Simulation summary

r2SCAN predicts that MgRh2SnO6 [R3] has an elastic constant (C11) of 331 GPa, an elastic constant (C12) of 158 GPa, an elastic constant (C13) of 156 GPa, an elastic constant (C33) of 254 GPa, an elastic constant (C44) of 119 GPa and an elastic constant (C14) of -17.5 GPa.